Simulation summary

Mn2Ni5Pt (space group Pbam) was studied in r²SCAN + spin-orbit coupling, where its orbital moment per Mn atom (M ∥ a) equals 0.014 μB, its orbital moment per Pt atom (M ∥ a) equals 0.045 μB, its orbital magnetic moment of manganese with spins along the b axis equals 0.014 μB and its orbital magnetic moment of platinum with spins along the b axis equals 0.042 μB.